According to r2SCAN+rVV10, trigonal CaH₂Te₂ (P3̄m1, trigonal) has a calculated band gap of 2.43 eV.
According to HSE06 hybrid DFT, NaSc2AsO6 (R3) has a calculated band gap of 5.49 eV.
At the HSE06 hybrid DFT level, orthorhombic HfCoGa₂ (Cmcm, orthorhombic) (+2% biaxial strain in the (100) plane, other dimensions held) shows a calculated band gap of 0.00 eV.
At the HSE06 hybrid DFT level, tetragonal LiZrNiIn (P4/nmm, tetragonal) shows a calculated band gap of 0.00 eV.